Relaxed structures from a DFT study of Na on Mg's site in Mg3CdTe4 (P-43m)

They can include metastable forms and reference structures, such as a clean host or a free molecule. Learned potentials proposed many of the starting structures, and made any amorphous part.

A periodic cell (Cd6Mg17NaTe24, charge -1), relaxed in r2SCAN+rVV10:
48
Lattice="6.4584 -6.4584 6.4584 6.4584 -6.4584 -6.4584 6.4584 12.9167 0" pbc="T T T"
Te 8.179 -4.892 -4.906
Te 11.274 4.834 -4.857
Te 11.263 -1.626 -4.842
Te 8.107 1.616 -4.848
Mg 9.705 -6.463 -3.27
Na 6.461 -3.211 -3.216
Mg 12.894 -3.195 -3.233
Mg 9.708 0.021 -3.203
Mg 6.478 3.182 -3.23
Mg 12.901 3.264 -3.24
Mg 9.682 6.429 -3.204
Te 8.077 -8.073 -1.665
Te 11.267 -4.787 -1.661
Te 4.841 1.599 -1.659
Te 8.111 11.233 -1.661
Te 14.55 -1.63 -1.635
Te 17.744 1.628 -1.628
Te 11.306 1.668 -1.623
Te 8.081 4.781 -1.626
Te 11.186 8.006 -1.562
Te 8.211 -1.548 -1.549
Mg 9.675 -9.656 -0.03
Cd 12.872 -6.448 -0.025
Mg 9.704 -3.206 0.027
Mg 16.146 -3.234 -0.009
Cd 0.057 -0.013 -0.025
Cd 6.491 -0.004 0.007
Cd 12.919 0.005 0.009
Mg 3.245 3.187 -0.03
Mg 9.689 3.223 0.023
Cd 6.467 6.446 -0.001
Cd 12.886 6.448 0.001
Mg 9.681 9.648 0.019
Te 11.19 -8.018 1.544
Te 8.069 -4.81 1.624
Te 4.843 -1.658 1.628
Te 14.581 1.621 1.626
Te 11.321 -1.639 1.673
Te 8.084 1.662 1.672
Te 11.288 4.791 1.669
Te 8.065 8.084 1.669
Mg 9.665 -6.46 3.189
Mg 6.46 -3.231 3.235
Mg 9.679 -0.01 3.226
Mg 12.935 3.189 3.226
Mg 9.699 6.459 3.233
Te 8.097 -1.633 4.829
Te 11.282 1.617 4.823

A periodic cell (Cd6Mg17NaTe24, charge +1), relaxed in r2SCAN+rVV10 with forces of up to 0.19 eV/Å left:
48
Lattice="6.4584 -6.4584 6.4584 6.4584 -6.4584 -6.4584 6.4584 12.9167 0" pbc="T T T"
Te 11.22 4.805 -4.786
Te 8.163 1.556 -4.728
Te 8.3 -4.215 -4.231
Mg 9.904 -0.095 -3.353
Mg 12.837 3.203 -3.196
Mg 9.613 6.461 -3.218
Na 5.681 -3.081 -3.13
Mg 9.738 -6.358 -3.01
Te 8.393 -2.2 -2.197
Te 11.253 -11.172 -1.659
Te 11.601 -4.862 -1.656
Te 8.088 4.732 -1.701
Te 14.434 4.882 -1.697
Te 14.659 -1.615 -1.593
Te 4.73 1.624 -1.646
Te 11.269 1.558 -1.602
Te 11.027 7.895 -1.395
Mg 9.865 -3.425 -0.09
Mg 16.019 3.311 -0.059
Cd 6.631 6.536 -0.133
Mg 16.13 -3.311 0.036
Cd 12.952 -0.042 0.007
Mg 9.724 3.248 -0.04
Cd 13.074 -6.525 0.059
Mg 3.369 3.356 0.089
Cd 12.866 6.412 0.068
Mg 9.599 9.672 0.076
Cd 6.106 0.341 0.361
Te 11.009 -7.813 1.386
Te 7.994 -4.686 1.541
Te 5.132 4.862 1.545
Te 11.288 -1.714 1.573
Te 8.223 1.565 1.609
Te 14.554 1.64 1.605
Te 4.693 -1.591 1.714
Te 11.261 4.774 1.704
Te 8.034 8.123 1.705
Mg 9.527 -6.341 3.126
Mg 12.898 -3.296 3.207
Mg 6.471 -3.137 3.227
Mg 9.768 -0.097 3.241
Mg 12.931 3.184 3.227
Mg 6.658 3.265 3.207
Mg 9.693 6.5 3.207
Te 8.111 -8.073 4.808
Te 11.29 1.617 4.817
Te 8.174 -1.69 4.852
Cd 12.502 6.128 6.1

A periodic cell (Cd6Mg17NaTe24, net moment 1 μB), relaxed in r2SCAN+rVV10:
48
Lattice="6.4584 -6.4584 6.4584 6.4584 -6.4584 -6.4584 6.4584 12.9167 0" pbc="T T T"
Te 8.261 -4.981 -4.96
Te 11.273 4.814 -4.856
Te 11.285 -1.627 -4.848
Te 8.11 1.624 -4.85
Na 6.526 -3.256 -3.262
Mg 9.747 -6.506 -3.218
Mg 12.904 -3.206 -3.243
Mg 9.737 0.039 -3.243
Mg 6.483 3.191 -3.239
Mg 12.907 3.246 -3.25
Mg 9.667 6.414 -3.234
Te 4.843 1.6 -1.659
Te 14.535 4.827 -1.654
Te 8.112 11.225 -1.661
Te 11.282 -4.796 -1.65
Te 14.548 -1.639 -1.644
Te 11.309 1.659 -1.624
Te 8.083 4.787 -1.633
Te 11.186 7.994 -1.582
Te 8.253 -1.531 -1.545
Cd 12.898 -6.45 -0.016
Mg 9.725 -3.232 0.045
Mg 16.145 -3.239 -0.026
Cd 6.477 -0.008 -0.003
Cd 12.924 -0.006 -0.001
Mg 3.271 3.231 -0.046
Mg 9.688 3.222 0.001
Mg 16.132 3.235 -0.022
Cd 12.893 6.437 -0.003
Cd 6.473 6.454 -0.013
Mg 9.678 9.647 0.018
Te 11.187 -8.011 1.553
Te 8.064 -4.821 1.617
Te 4.858 -1.672 1.616
Te 14.57 1.616 1.62
Te 11.318 -1.637 1.665
Te 8.093 1.647 1.651
Te 11.277 4.794 1.655
Te 8.077 8.078 1.657
Mg 9.656 -6.457 3.208
Mg 6.467 -3.243 3.246
Mg 9.684 -0.013 3.224
Mg 12.925 3.185 3.215
Mg 9.692 6.455 3.232
Te 8.094 -1.635 4.823
Te 11.283 1.616 4.813
Te 11.285 8.083 4.826
Cd 12.93 6.414 6.418

A periodic cell (Cd6Mg17NaTe24, charge +2, net moment 1 μB), relaxed in r2SCAN+rVV10 with forces of up to 0.22 eV/Å left:
48
Lattice="6.4584 -6.4584 6.4584 6.4584 -6.4584 -6.4584 6.4584 12.9167 0" pbc="T T T"
Te 11.256 4.794 -4.785
Te 8.167 1.564 -4.721
Te 8.179 -4.205 -4.217
Mg 9.892 -0.111 -3.348
Mg 9.599 6.43 -3.285
Mg 12.854 3.176 -3.196
Mg 9.701 -6.328 -3.052
Na 5.549 -2.973 -3.035
Te 8.327 -2.184 -2.187
Te 11.27 -11.184 -1.67
Te 11.559 -4.858 -1.658
Te 8.102 4.747 -1.692
Te 14.456 4.876 -1.696
Te 14.665 -1.627 -1.586
Te 11.276 1.543 -1.615
Te 4.741 1.65 -1.633
Te 10.962 7.834 -1.336
Mg 9.847 -3.385 -0.093
Mg 9.729 3.224 -0.054
Mg 16.017 3.253 -0.083
Cd 6.59 6.509 -0.122
Cd 13.12 -6.489 0.032
Mg 16.143 -3.312 0.04
Cd 12.946 -0.055 -0.005
Mg 3.328 3.336 0.123
Cd 12.904 6.384 0.079
Mg 9.577 9.733 0.114
Cd 6.124 0.347 0.353
Te 10.961 -7.741 1.312
Te 7.993 -4.686 1.529
Te 11.293 -1.713 1.575
Te 8.236 1.561 1.608
Te 14.542 1.64 1.596
Te 5.112 4.831 1.564
Te 4.708 -1.573 1.722
Te 11.256 4.77 1.693
Te 8.048 8.098 1.686
Mg 9.519 -6.294 3.172
Mg 12.907 -3.28 3.205
Mg 6.476 -3.127 3.233
Mg 9.781 -0.094 3.24
Mg 6.677 3.249 3.21
Mg 12.933 3.184 3.227
Mg 9.692 6.488 3.217
Te 8.121 -8.07 4.794
Te 11.294 1.622 4.817
Te 8.181 -1.687 4.851
Cd 12.515 6.131 6.103

A periodic cell (Cd6Mg17NaTe24, charge +1), relaxed in r2SCAN+rVV10:
48
Lattice="6.4584 -6.4584 6.4584 6.4584 -6.4584 -6.4584 6.4584 12.9167 0" pbc="T T T"
Te 8.33 -4.985 -4.946
Te 11.299 -1.607 -4.829
Te 8.12 1.655 -4.842
Te 11.276 4.837 -4.841
Na 6.276 -3.413 -3.405
Mg 9.619 6.403 -3.258
Mg 9.767 -6.524 -3.18
Mg 9.685 0 -3.245
Mg 12.86 3.223 -3.234
Te 11.286 -4.782 -1.652
Te 8.117 -1.644 -1.683
Te 14.5 4.827 -1.656
Te 11.288 -11.278 -1.596
Te 14.548 -1.644 -1.649
Te 4.868 1.63 -1.644
Te 11.264 1.623 -1.631
Te 8.054 4.791 -1.627
Te 8.1 11.249 -1.648
Te 11.065 7.913 -1.454
Cd 6.499 -0.043 -0.052
Cd 12.942 -6.408 -0.017
Mg 9.673 -3.217 -0.018
Mg 16.162 -3.217 -0.03
Cd 0.024 -0.011 0.003
Cd 12.913 -0.012 -0.023
Mg 9.673 3.212 -0.016
Mg 16.099 3.239 -0.022
Mg 3.296 3.269 -0.029
Cd 12.909 6.416 0.04
Cd 6.462 6.472 -0.008
Mg 9.627 9.701 0.083
Te 11.093 -7.882 1.5
Te 8.041 -4.789 1.619
Te 4.877 -1.661 1.619
Te 11.273 -1.634 1.614
Te 8.089 1.617 1.622
Te 14.543 1.622 1.613
Te 11.246 4.786 1.668
Te 8.058 8.077 1.686
Mg 12.911 -3.235 3.176
Mg 9.691 -0.008 3.217
Mg 6.466 3.24 3.194
Mg 12.921 3.197 3.224
Mg 9.626 -6.384 3.272
Mg 6.457 -3.223 3.289
Mg 9.694 6.473 3.257
Te 8.104 -1.619 4.838
Te 11.281 1.627 4.811

A periodic cell (Cd12Mg35NaTe48, charge -1), relaxed in r2SCAN+rVV10:
96
Lattice="6.4584 12.9167 6.4584 6.4584 6.4584 -12.9167 -6.4584 12.9167 -6.4584" pbc="T T T"
Mg 3.228 12.922 -16.143
Mg 0.003 16.169 -16.145
Mg 3.248 25.848 -16.123
Te 4.818 21.008 -14.555
Te 1.636 17.754 -14.547
Mg 3.222 9.71 -12.928
Cd 0.008 12.929 -12.923
Cd 6.425 12.919 -12.921
Mg 3.223 16.151 -12.927
Cd -0.04 19.382 -12.925
Mg 3.244 22.63 -12.905
Cd 6.459 25.847 -12.913
Te 4.731 11.357 -11.363
Te 1.62 14.579 -11.29
Te -1.641 17.727 -11.261
Te 4.831 17.731 -11.283
Te 1.642 21 -11.291
Te 4.85 24.207 -11.261
Mg 0.019 9.689 -9.691
Na 6.465 9.702 -9.678
Mg -3.217 12.915 -9.689
Mg 3.221 12.925 -9.72
Mg 6.46 16.122 -9.691
Mg 0.004 16.154 -9.69
Mg 3.228 19.369 -9.7
Mg 6.462 22.597 -9.687
Mg 3.235 25.844 -9.693
Te 1.645 11.285 -8.094
Te -1.609 14.549 -8.118
Te 4.819 14.545 -8.091
Te 1.642 17.743 -8.093
Te 8.088 17.728 -8.095
Te 4.821 21.001 -8.099
Te 11.276 21.001 -8.095
Te 1.637 24.202 -8.104
Te 8.074 24.203 -8.114
Te 4.822 27.483 -8.095
Te 4.718 8.02 -8.027
Te 8.2 11.368 -8.011
Mg 3.228 3.235 -6.451
Mg -3.224 9.693 -6.464
Cd -6.422 12.922 -6.459
Cd 0.002 12.913 -6.469
Cd 6.494 12.923 -6.459
Mg -3.219 16.12 -6.473
Mg 3.23 16.137 -6.465
Mg 9.697 16.146 -6.452
Cd -0.002 19.375 -6.465
Cd 6.464 19.374 -6.456
Mg 3.238 22.61 -6.469
Cd 0.003 6.465 -6.448
Mg 3.217 9.66 -6.449
Te -4.729 14.483 -4.898
Te 1.62 8.089 -4.793
Te -1.609 11.264 -4.835
Te 4.824 11.288 -4.835
Te 1.632 14.554 -4.822
Te 8.095 14.582 -4.798
Te -1.635 17.747 -4.834
Te 4.815 17.74 -4.828
Te 11.283 17.749 -4.831
Te 1.648 21.007 -4.84
Te 8.099 21.001 -4.828
Te 4.835 24.198 -4.833
Mg 6.464 9.689 -3.256
Mg -3.222 12.905 -3.261
Mg -0.001 3.229 -3.212
Mg 3.226 6.45 -3.226
Mg 0.001 9.692 -3.225
Mg 3.228 12.907 -3.241
Mg -0.014 16.148 -3.233
Mg 6.437 16.143 -3.221
Mg 3.23 19.375 -3.228
Mg 9.672 19.353 -3.203
Mg 0.02 22.609 -3.248
Te -1.645 8.119 -1.656
Te 1.649 24.183 -1.662
Te 1.635 4.827 -1.629
Te 4.831 8.1 -1.648
Te 1.64 11.284 -1.631
Te 4.806 14.543 -1.632
Te 1.631 17.741 -1.635
Te 8.058 17.716 -1.621
Te -1.603 21.043 -1.639
Te 4.829 21.011 -1.641
Mg 3.23 9.679 -0.003
Cd -0.006 12.92 -0.006
Cd 6.465 12.922 -0.003
Mg 3.225 16.147 0.005
Te 1.644 8.087 1.626
Te 4.829 11.28 1.623
Te 1.64 14.542 1.638
Te 8.093 14.551 1.641
Te 4.82 17.737 1.639
Te 1.641 21.023 1.638
Mg 3.235 12.906 3.234

A periodic cell (Cd12Mg35NaTe48, charge +1), relaxed in r2SCAN+rVV10:
96
Lattice="6.4584 12.9167 6.4584 6.4584 6.4584 -12.9167 -6.4584 12.9167 -6.4584" pbc="T T T"
Te 1.87 21.668 -17.12
Mg 3.234 12.933 -16.127
Mg 0.044 16.17 -16.122
Mg 3.333 19.495 -15.979
Te 1.946 23.672 -15.128
Te 4.772 14.644 -14.58
Te 1.636 17.816 -14.551
Mg 3.374 22.449 -12.997
Cd -0.014 12.986 -12.945
Mg 3.195 16.191 -12.906
Cd -0.032 19.318 -12.835
Te 4.58 11.559 -11.555
Te 4.776 24.221 -11.386
Te 1.513 14.681 -11.289
Te 4.871 17.725 -11.281
Te 1.668 21.02 -11.339
Te -1.707 17.727 -11.219
Mg 3.095 12.989 -9.783
Mg 6.404 22.624 -9.775
Mg 0.012 9.731 -9.685
Mg -3.219 12.976 -9.687
Mg 6.544 16.173 -9.709
Mg 3.273 19.401 -9.743
Mg 0.081 22.609 -9.704
Mg 3.249 25.81 -9.693
Na 5.684 9.862 -9.563
Mg -0.1 16.178 -9.609
Te 4.797 14.582 -8.21
Te 1.685 17.758 -8.172
Te 7.979 24.25 -8.187
Te 1.645 11.32 -8.082
Te 8.129 17.783 -8.095
Te 4.83 21.037 -8.123
Te 11.268 21.123 -8.093
Te 1.657 24.218 -8.086
Te 4.795 27.517 -8.135
Te -1.698 14.574 -7.986
Te 4.591 7.859 -7.869
Cd 12.544 19.086 -6.759
Cd 0.197 19.521 -6.571
Mg 3.216 3.252 -6.467
Mg 9.686 16.137 -6.501
Mg 3.246 16.201 -6.508
Cd 6.462 19.417 -6.481
Mg 3.306 22.672 -6.463
Mg 9.553 22.698 -6.514
Cd 0.002 6.488 -6.437
Mg 3.103 9.621 -6.424
Mg -3.203 9.704 -6.407
Cd 0.033 12.957 -6.436
Mg -3.094 16.343 -6.358
Cd 6.062 13.222 -6.191
Te 8.107 14.529 -4.861
Te 1.738 14.552 -4.854
Te 4.854 17.748 -4.857
Te -1.311 17.835 -4.895
Te 4.803 11.198 -4.835
Te -1.694 11.413 -4.811
Te 11.229 17.718 -4.766
Te 8.08 21.039 -4.83
Te 1.751 21.078 -4.814
Te 4.852 24.271 -4.804
Te 1.528 8.127 -4.721
Mg -3.037 19.353 -3.399
Mg 0.075 3.288 -3.214
Mg 3.202 6.499 -3.208
Mg -0.079 9.799 -3.213
Mg 3.238 12.886 -3.208
Mg 6.436 16.124 -3.244
Mg 0.157 16.165 -3.227
Mg 3.307 19.398 -3.227
Mg 9.571 19.359 -3.193
Mg 0.045 22.585 -3.234
Te 4.874 8.125 -1.674
Te 1.664 4.862 -1.566
Te 1.703 11.223 -1.624
Te -1.337 14.498 -1.581
Te 4.828 14.53 -1.642
Te 8.008 17.699 -1.624
Te 1.73 17.782 -1.611
Te -1.621 20.991 -1.648
Te 4.845 21.064 -1.615
Te 1.668 24.219 -1.614
Cd -0.005 6.581 -0.071
Mg 3.31 9.669 0.021
Cd 6.471 12.929 0.009
Mg 3.299 16.167 0.02
Cd 0.058 19.39 -0.006
Cd 0.176 12.828 0.095
Te 1.695 8.081 1.632
Te 8.094 14.571 1.636
Te 1.646 21.034 1.646
Te 4.87 11.289 1.664
Te 1.699 14.592 1.665
Te 4.851 17.764 1.677
Mg 3.272 12.949 3.226

A periodic cell (Cd12Mg35NaTe48, net moment 1 μB), relaxed in r2SCAN+rVV10:
96
Lattice="6.4584 12.9167 6.4584 6.4584 6.4584 -12.9167 -6.4584 12.9167 -6.4584" pbc="T T T"
Mg 0.014 16.154 -16.146
Te 1.647 17.741 -14.541
Mg 3.229 9.703 -12.92
Cd 0.02 12.916 -12.925
Cd 6.446 12.914 -12.907
Mg -3.222 16.14 -12.918
Mg 3.24 16.139 -12.917
Cd -0.007 19.376 -12.921
Mg 3.271 22.611 -12.897
Te 4.751 11.344 -11.351
Te 1.626 14.568 -11.284
Te -1.638 17.731 -11.27
Te 4.838 17.725 -11.28
Te 1.651 21 -11.296
Te 4.866 24.202 -11.259
Mg 0.024 9.68 -9.696
Na 6.513 9.679 -9.701
Mg -3.209 12.911 -9.703
Mg 3.232 12.928 -9.71
Mg 6.471 16.122 -9.69
Mg 0.018 16.16 -9.695
Mg 3.24 19.369 -9.699
Mg 0.017 22.601 -9.709
Mg 6.474 22.59 -9.686
Mg 3.247 25.83 -9.688
Te 1.657 11.278 -8.101
Te -1.602 14.543 -8.118
Te 4.832 14.539 -8.088
Te 1.655 17.736 -8.096
Te 8.1 17.728 -8.097
Te 4.831 20.998 -8.103
Te 11.287 21.002 -8.084
Te 1.646 24.194 -8.102
Te 8.089 24.191 -8.112
Te 4.836 27.472 -8.095
Te 4.735 7.996 -8.027
Te 8.228 11.371 -7.999
Cd 0.005 6.45 -6.455
Mg -3.211 9.675 -6.461
Mg 3.231 9.674 -6.452
Cd 0.021 12.91 -6.466
Cd 6.488 12.917 -6.461
Mg -3.19 16.146 -6.481
Mg 3.242 16.139 -6.46
Mg 9.701 16.138 -6.465
Cd 0.017 19.375 -6.47
Cd 6.466 19.368 -6.466
Mg 3.246 22.601 -6.472
Te -4.674 14.422 -4.933
Te 1.639 8.075 -4.812
Te -1.588 11.249 -4.838
Te 4.837 11.282 -4.838
Te 1.646 14.547 -4.824
Te 8.108 14.566 -4.804
Te -1.616 17.744 -4.833
Te 4.831 17.737 -4.828
Te 11.291 17.736 -4.833
Te 1.659 21.002 -4.838
Te 8.104 20.997 -4.837
Te 4.845 24.19 -4.835
Mg 0.024 22.601 -3.255
Mg 0.008 3.221 -3.216
Mg -3.22 6.452 -3.224
Mg 3.237 6.454 -3.219
Mg 0.026 9.676 -3.222
Mg -3.177 12.875 -3.227
Mg 3.241 12.905 -3.236
Mg 0.003 16.14 -3.23
Mg 6.446 16.136 -3.228
Mg 9.672 19.348 -3.233
Mg -3.188 19.393 -3.223
Mg 3.238 19.366 -3.23
Te 1.664 24.175 -1.663
Te 1.639 4.822 -1.624
Te -1.626 8.102 -1.649
Te 4.841 8.096 -1.645
Te 1.653 11.275 -1.633
Te -1.619 14.539 -1.628
Te 4.822 14.542 -1.634
Te 1.642 17.734 -1.636
Te 8.079 17.715 -1.632
Te -1.59 21.034 -1.639
Te 4.84 21.002 -1.644
Mg 3.244 9.679 -0.002
Cd 0.019 12.908 0.006
Cd 6.471 12.913 -0.007
Mg 3.237 16.142 0.003
Cd 0.015 19.377 0.001
Cd 0.021 25.814 -0.019
Te 1.656 8.082 1.629
Te 4.837 11.277 1.627
Te 1.654 14.543 1.641
Te 8.1 14.548 1.637
Te 4.833 17.731 1.642
Te 1.651 21.011 1.64
Mg 3.245 12.907 3.232

A periodic cell (Cd6Mg17NaTe24, charge +1), relaxed in r2SCAN+rVV10 with forces of up to 0.11 eV/Å left:
48
Lattice="6.4584 -6.4584 6.4584 6.4584 -6.4584 -6.4584 6.4584 12.9167 0" pbc="T T T"
Te 7.46 -4.231 -5.237
Te 11.221 -1.665 -4.806
Te 8.096 1.583 -4.834
Te 11.278 4.869 -4.834
Mg 12.87 -3.179 -3.168
Mg 9.766 0.075 -3.212
Mg 6.472 3.169 -3.231
Mg 12.914 3.294 -3.229
Mg 9.614 6.386 -3.214
Mg 10.028 -6.762 -2.849
Na 6.515 -3.279 -2.495
Te 14.541 -1.653 -1.586
Te 11.333 1.71 -1.629
Te 8.049 4.753 -1.628
Te 11.314 -4.794 -1.502
Te 4.838 1.656 -1.54
Te 14.539 4.811 -1.536
Te 8.053 11.247 -1.51
Te 8.348 -1.412 -1.422
Te 11.03 7.887 -1.432
Cd 13.152 -6.515 -0.183
Mg 3.181 3.433 -0.154
Mg 16.207 3.042 -0.141
Mg 16.146 -3.233 0.035
Cd 12.975 0.083 -0.023
Mg 9.686 3.227 -0.025
Cd 6.407 6.377 -0.019
Mg 9.787 -3.106 0.144
Cd 6.566 0.08 0.09
Cd 12.793 6.379 0.087
Mg 9.589 9.574 0.14
Te 11.933 -8.699 1.259
Te 8.126 -4.872 1.546
Te 4.788 -1.588 1.554
Te 14.618 1.665 1.649
Te 11.446 -1.564 1.683
Te 8.079 1.783 1.698
Te 11.288 4.676 1.699
Te 7.938 8.027 1.683
Mg 6.459 -3.232 3.066
Mg 9.816 0.157 3.084
Mg 9.556 6.302 3.091
Mg 12.96 3.171 3.283
Mg 9.339 -6.148 3.616
Te 8.192 -1.577 4.473
Te 11.177 8.042 4.477
Te 11.293 1.644 4.87
Cd 12.668 6.501 6.266

A periodic cell (Cd6Mg17NaTe24, charge +1), relaxed in HSE06:
48
Lattice="6.4584 -6.4584 6.4584 6.4584 -6.4584 -6.4584 6.4584 12.9167 0" pbc="T T T"
Te 11.22 4.806 -4.787
Te 8.164 1.557 -4.739
Te 8.329 -4.192 -4.209
Mg 9.906 -0.092 -3.361
Mg 12.841 3.204 -3.195
Mg 9.609 6.458 -3.215
Na 5.68 -3.072 -3.128
Mg 9.741 -6.358 -3.009
Te 8.422 -2.221 -2.22
Te 11.245 -11.172 -1.66
Te 11.59 -4.855 -1.657
Te 8.084 4.73 -1.696
Te 14.438 4.884 -1.693
Te 14.654 -1.621 -1.594
Te 4.73 1.63 -1.645
Te 11.272 1.555 -1.605
Te 11.021 7.898 -1.395
Mg 9.864 -3.425 -0.084
Mg 16.017 3.312 -0.054
Cd 6.623 6.527 -0.125
Mg 16.137 -3.309 0.032
Cd 12.952 -0.045 0.006
Mg 9.726 3.242 -0.041
Cd 13.065 -6.516 0.052
Mg 3.369 3.36 0.087
Cd 12.863 6.419 0.064
Mg 9.594 9.673 0.078
Cd 6.1 0.343 0.362
Te 11.005 -7.807 1.384
Te 7.995 -4.69 1.544
Te 11.293 -1.715 1.576
Te 8.221 1.563 1.609
Te 14.548 1.639 1.608
Te 5.126 4.854 1.551
Te 4.694 -1.592 1.716
Te 11.263 4.774 1.698
Te 8.034 8.117 1.705
Mg 9.529 -6.338 3.128
Mg 12.902 -3.299 3.206
Mg 6.47 -3.139 3.229
Mg 9.77 -0.097 3.242
Mg 12.928 3.189 3.226
Mg 6.657 3.258 3.206
Mg 9.691 6.492 3.207
Te 8.109 -8.07 4.807
Te 11.295 1.615 4.816
Te 8.172 -1.688 4.853
Cd 12.498 6.129 6.097

A periodic cell (Cd6Mg17NaTe24, net moment 1 μB), relaxed in HSE06:
48
Lattice="6.4584 -6.4584 6.4584 6.4584 -6.4584 -6.4584 6.4584 12.9167 0" pbc="T T T"
Te 8.356 -5.048 -5.027
Te 11.31 -1.614 -4.831
Te 8.097 1.624 -4.849
Te 11.252 4.816 -4.823
Na 6.477 -3.263 -3.26
Mg 9.746 0.059 -3.255
Mg 9.794 -6.55 -3.163
Mg 6.468 3.196 -3.242
Mg 12.917 3.246 -3.244
Mg 9.644 6.431 -3.2
Te 11.308 -4.8 -1.658
Te 4.83 1.59 -1.654
Te 1.656 -1.637 -1.625
Te 14.552 -1.633 -1.642
Te 8.267 -1.548 -1.581
Te 17.722 1.648 -1.626
Te 11.316 1.661 -1.627
Te 8.071 4.769 -1.629
Te 14.524 4.833 -1.646
Te 11.199 7.989 -1.589
Mg 3.314 3.301 -0.068
Cd 12.883 -6.461 0.004
Mg 9.724 -3.253 0.025
Mg 16.142 -3.239 -0.021
Cd 6.485 -0.026 -0.032
Cd 12.916 -0.012 -0.003
Cd 19.294 -0.046 -0.035
Mg 9.7 3.224 0.006
Mg 16.113 3.257 0.009
Cd 12.871 6.442 0.003
Cd 6.487 6.457 -0.022
Mg 9.686 9.622 0
Te 11.198 -8.022 1.563
Te 8.054 -4.81 1.611
Te 4.857 -1.672 1.593
Te 8.104 1.616 1.627
Te 14.545 1.619 1.634
Te 11.301 -1.645 1.652
Te 11.281 4.795 1.668
Te 8.074 8.083 1.651
Mg 9.653 -6.445 3.175
Mg 6.466 -3.241 3.24
Mg 9.695 -0.012 3.229
Mg 6.479 3.234 3.206
Mg 12.925 3.211 3.236
Mg 9.69 6.455 3.226
Te 8.083 -1.625 4.825
Te 11.29 1.621 4.826

A periodic cell (Cd6Mg17NaTe24, charge -1), relaxed in HSE06:
48
Lattice="6.4584 -6.4584 6.4584 6.4584 -6.4584 -6.4584 6.4584 12.9167 0" pbc="T T T"
Te 8.179 -4.892 -4.906
Te 11.274 4.834 -4.857
Te 11.263 -1.626 -4.842
Te 8.107 1.616 -4.848
Mg 9.705 -6.463 -3.27
Na 6.461 -3.211 -3.216
Mg 12.894 -3.195 -3.233
Mg 9.708 0.021 -3.203
Mg 6.478 3.182 -3.23
Mg 12.901 3.264 -3.24
Mg 9.682 6.429 -3.204
Te 8.077 -8.073 -1.665
Te 11.267 -4.787 -1.661
Te 4.841 1.599 -1.659
Te 8.111 11.233 -1.661
Te 14.55 -1.63 -1.635
Te 17.744 1.628 -1.628
Te 11.306 1.668 -1.623
Te 8.081 4.781 -1.626
Te 11.186 8.006 -1.562
Te 8.211 -1.548 -1.549
Mg 9.675 -9.656 -0.03
Cd 12.872 -6.448 -0.025
Mg 9.704 -3.206 0.027
Mg 16.146 -3.234 -0.009
Cd 0.057 -0.013 -0.025
Cd 6.491 -0.004 0.007
Cd 12.919 0.005 0.009
Mg 3.245 3.187 -0.03
Mg 9.689 3.223 0.023
Cd 6.467 6.446 -0.001
Cd 12.886 6.448 0.001
Mg 9.681 9.648 0.019
Te 11.19 -8.018 1.544
Te 8.069 -4.81 1.624
Te 4.843 -1.658 1.628
Te 14.581 1.621 1.626
Te 11.321 -1.639 1.673
Te 8.084 1.662 1.672
Te 11.288 4.791 1.669
Te 8.065 8.084 1.669
Mg 9.665 -6.46 3.189
Mg 6.46 -3.231 3.235
Mg 9.679 -0.01 3.226
Mg 12.935 3.189 3.226
Mg 9.699 6.459 3.233
Te 8.097 -1.633 4.829
Te 11.282 1.617 4.823

A periodic cell (Cd6Mg17NaTe24, net moment 1 μB), relaxed in HSE06:
48
Lattice="6.4584 -6.4584 6.4584 6.4584 -6.4584 -6.4584 6.4584 12.9167 0" pbc="T T T"
Te 8.373 -5.118 -5.136
Te 11.278 -1.597 -4.814
Te 8.08 1.622 -4.82
Te 11.234 4.818 -4.819
Na 6.526 -3.304 -3.299
Mg 12.912 -3.201 -3.239
Mg 9.708 0.051 -3.193
Mg 6.463 3.205 -3.213
Mg 12.905 3.254 -3.235
Mg 9.646 6.443 -3.183
Mg 9.783 -6.528 -3.143
Te 11.277 -4.766 -1.638
Te 1.666 -1.645 -1.631
Te 8.212 -1.587 -1.591
Te 14.534 -1.621 -1.623
Te 4.831 1.583 -1.633
Te 11.306 1.678 -1.608
Te 17.7 1.667 -1.643
Te 8.073 4.786 -1.604
Te 14.504 4.856 -1.64
Te 11.213 8.008 -1.582
Mg 3.32 3.332 -0.093
Cd 12.862 -6.435 0.005
Mg 9.701 -3.195 0.048
Mg 16.111 -3.241 -0.002
Cd 6.527 -0.023 -0.016
Cd 12.9 0.004 0.02
Mg 9.698 3.238 0.037
Mg 16.094 3.272 0
Cd 6.472 6.464 -0.002
Cd 12.867 6.465 0.037
Mg 9.701 9.638 0.017
Te 11.215 -8.048 1.557
Te 8.071 -4.805 1.636
Te 4.849 -1.64 1.609
Te 14.551 1.63 1.646
Te 11.303 -1.626 1.686
Te 8.087 1.65 1.654
Te 11.281 4.81 1.693
Te 8.067 8.101 1.654
Mg 9.681 -6.457 3.171
Mg 6.465 -3.226 3.235
Mg 9.682 0.015 3.235
Mg 12.918 3.203 3.247
Mg 9.664 6.463 3.232
Te 8.068 -1.601 4.826
Te 11.277 1.633 4.845
Cd 12.778 6.367 6.354
